[DFT-LDA] Ti₂CaN₃ (Immm, #71), (010) surface plane, film thickness 8.3 Å (remark: doubtful: it includes the strain energy of another functional's geometry): E_surf = 1.56 J/m^2
[PET-OMat-S (machine-learned potential)] Co4Ni (Immm), (010) surface, 5.2 Å film: E_surf = 2.58 J/m^2
[GGA-PBEsol] CrMo₂W (P4/mmm, #123), (110) surface plane, film thickness 6.5 Å: E_surf = 3.30 J/m^2
[MACE-MPA-0 (machine-learned potential)] CuRu (P-6m2, #187), (11-20) surface plane, film thickness 5.2 Å: E_surf = 1.96 J/m^2
[mBEEF] Mg3Y3Pt2Al (P-62m), (10-10) surface, 19.3 Å film (remark: doubtful: it includes the strain energy of another functional's geometry): E_surf = 1.24 J/m^2
[PET-MAD-S 1.6 (machine-learned potential)] Ga₃PtNb₂ (P6₃/mmc, #194), (10-10) surface plane, film thickness 13.4 Å: E_surf = 1.72 J/m^2
[OFR2] Al₃ZnSr₂ (Cm, #8), (010) surface plane, film thickness 9.4 Å (remark: doubtful: it includes the strain energy of another functional's geometry): E_surf = 0.94 J/m^2
[HSE] ZnNi₂La₂ (Immm, #71), (100) surface plane, film thickness 4.3 Å (remark: doubtful: it includes the strain energy of another functional's geometry): E_surf = 0.91 J/m^2
[r²SCAN] AgPt₂Mo (P4/mmm, #123), (110) surface plane, film thickness 3.9 Å: E_surf = 2.08 J/m^2
[GGA-PBEsol] GaCoFeTi (F-43m, #216), (110) surface plane, film thickness 8.1 Å: E_surf = 2.59 J/m^2
[MACE-MPA-0 (machine-learned potential)] CrMoV₂ (Fm-3m, #225), (110) surface plane, film thickness 12.6 Å: E_surf = 2.57 J/m^2
[GGA-PBEsol] RhCu (I41/amd), (100) surface, 11.1 Å film: E_surf = 2.24 J/m^2
[r²SCAN] GaPdMg (Pnma, #62), (100) surface plane, film thickness 11.6 Å: E_surf = 1.17 J/m^2
[optPBE-vdW] MnRbO₄ (Pnma, #62), (001) surface plane, film thickness 7.6 Å (remark: doubtful: it includes the strain energy of another functional's geometry): E_surf = 0.23 J/m^2
[GGA-PBEsol] Rb2TeBr6 (I4/m), (101) surface, 12.4 Å film: E_surf = 0.06 J/m^2
[PBEsol+D3] Cs2SrSn2Se4 (C2/m), (010) surface, 8.5 Å film (remark: doubtful: it includes the strain energy of another functional's geometry): E_surf = 0.42 J/m^2
[HSE] LaFeSi2 (Cmcm), (100) surface, 10.3 Å film (remark: doubtful: it includes the strain energy of another functional's geometry): E_surf = 0.44 J/m^2
[GGA-PBEsol] PdFe₃Mn₂ (C2/m, #12), (010) surface plane, film thickness 7.0 Å (remark: doubtful): E_surf = 2.88 J/m^2
[DFT-LDA] In₂Ag₃Au₄ (C2/m, #12), (001) surface plane, film thickness 8.4 Å (remark: doubtful: it includes the strain energy of another functional's geometry): E_surf = 1.22 J/m^2
[PET-OMAD-S (machine-learned potential)] Mo₃WNb₂ (Cmmm, #65), (010) surface plane, film thickness 20.2 Å: E_surf = 2.98 J/m^2
[vdW-DF-C09] Sn₂Au₂CuAg (Cmme, #67), (110) surface plane, film thickness 10.6 Å (remark: doubtful: it includes the strain energy of another functional's geometry): E_surf = 1.08 J/m^2
[r²SCAN] Pd₃Mo (R-3m, #166), (11-20) surface plane, film thickness 8.2 Å: E_surf = 1.98 J/m^2
[HSEsol] Y6AlSb2 (P-62m), (10-10) surface, 14.1 Å film (remark: doubtful: it includes the strain energy of another functional's geometry): E_surf = 0.91 J/m^2
[PET-MAD-S 1.6 (machine-learned potential)] Nb₂TaGe₂ (P4/mbm, #127), (100) surface plane, film thickness 10.2 Å: E_surf = 2.31 J/m^2